Computed values

| Compound | Symmetry | System | Method | Result |
|---|---|---|---|---|
| tetragonal Tl2SnTe | I-42d | - | TPSSh | volume per atom 39.8 Å3/atom |
| monoclinic Sc3In3Ga2N8 | P2/m | -2.4% (010) biaxial strain | r²SCAN | volume per atom 11.0 Å3/atom |
| triclinic CdInAlSe3Te | P1 | under uniaxial strain of +1.2% in the [100] direction | PBEsol | lowest ω_opt(Γ) (< 0 if imaginary) 53.63 1/cm |
| monoclinic RbK2NaBr4 | P2/m | - | GW (G0W0 from r2SCAN) | theoretical VBM–CBM gap 7.04 eV |
| rhombohedral Zn2SnSiO6 | R3 | - | RPA@r2SCAN | formation energy -2.07 eV/atom |
| tetragonal Ca2Ag2SeTeF2 | P4mm | at the lattice parameters of Sr2Ag2SeTeF2 | rSCAN | theoretical VBM–CBM gap 1.08 eV |
| triclinic BaCa8As2P4 | P1 | - | r²SCAN | directional harmonic mean hole mass ⟨1/mh*⟩⁻¹ 0.715 m_0; Voigt–Reuss–Hill shear modulus 22.08 GPa; Young's modulus (Voigt–Reuss–Hill average) 56.31 GPa; maximum zone-centre phonon frequency ω_max of the modelled cell 282.6 1/cm; enthalpy of mixing ΔH_mix from the R-3 end members BaCa8As6 and BaCa8P6 1.457 meV/atom; Poisson's ratio from the Hill-averaged bulk and shear moduli 0.275 |
| Hf4SnPN2 | P-6m2 | - | vdW-DF3-opt1 | formation energy -1.39 eV/atom |